RuIrNiSi6 (#44), (100) face, 7.8-Å-thick slab; PBE; mean density of states in a window of roughly ±0.2 eV centred on E_F 0.365 states/eV per atom
Au2CdHfSn2 (R3m), (11-20) surface, 6.9 Å film; revPBE; mean density of states in a window of roughly ±0.2 eV centred on E_F 0.640 states/eV per atom
MnP-type platinum monosilicide, (100) face, 8.4-Å-thick slab; optB88-vdW; mean density of states in a window of roughly ±0.2 eV centred on E_F 0.344 states/eV per atom
CrTaO4 (Cmmm), (100) surface, 9.7 Å film; PBEsol; mean density of states in a window of roughly ±0.2 eV centred on E_F 0.400 states/eV per atom; spin polarization around the Fermi energy 69.24 %; maximum spin magnetic moment on a single atom 2.390 Bohr magnetons
LaAu3, (0001) slab, approx. thickness 7 Å, Li instead of the outermost La; PBEsol; mean density of states in a window of roughly ±0.2 eV centred on E_F 0.370 states/eV per atom
manganese disilicide (MnSi2) (#140); PW91; mean density of states in a window of roughly ±0.2 eV centred on E_F 0.627 states/eV per atom
zinc tin antimonide (ZnSnSb2) (#160), (11-20) face, 8.9-Å-thick slab; PBEsol (remark: doubtful); mean density of states in a window of roughly ±0.2 eV centred on E_F 0.105 states/eV per atom
palladium (Pd), (111) face, 4.5-Å-thick slab; revPBE; mean density of states in a window of roughly ±0.2 eV centred on E_F 2.388 states/eV per atom